r²SCAN gives FeNi2Pd6 in Fmmm (remark: metallic, and in good metals electrons carry most of the heat) a B/G ratio of 2.58, a speed of sound (longitudinal) of 5.07 km/s, a vt of 2.56 km/s, an average acoustic velocity of 2.87 km/s, a θ_Debye of 357 K and a glass limit of κ_lat of 0.99 W/(m K).
r2SCAN+rVV10 gives TlPrIn2I6 in R3 an electron DOS effective mass of 4.6 m_e, an electron effective density of states (Nc) at room temperature of 2.5e+20 cm⁻³, an energy separation between the two lowest conduction bands of 0.05 eV, an effective hole mass of 1.2 m_e, a mdh* of 1.3 m_e and an effective density of states for holes at room temperature of 3.9e+19 cm⁻³.